Computed values

Crystal & Symmetry & System & Functional & Strain-induced change in total energy [meV atom⁻¹] & ⟨σ$_∥$⟩ (tension positive) [GPa] \\
\hline
SnSi$_6$Ge$_7$ & R3, no. 146 & +1.6% biaxial strain in the (0001) plane & GFN1-xTB (tight binding) & 5.511 & 2.276 \\